As2Ca4GaNaTe3 in P21/c, No. 14; r²SCAN+rVV10; formation energy -1.4 eV/atom
Ni6Si6Y in P-4b2, No. 117, (001) facet; r²SCAN (remark: on (001), next to Si and Y); barrier to splitting gaseous H2 in r2SCAN 0.62 eV; barrier to splitting adsorbed H2 in r2SCAN 0.81 eV; transition-state energy for splitting H2 in r2SCAN 0.62 eV; energy of H2's fragments side by side in r2SCAN 0.53 eV